Simulation summary

At the HSEsol level, Zr4Ag3AuZn8 in Imm2 shows a computed band-gap energy of 0.00 eV.

According to sX-LDA, CaAl2Te4 in I422 has a computed band-gap energy of 1.66 eV.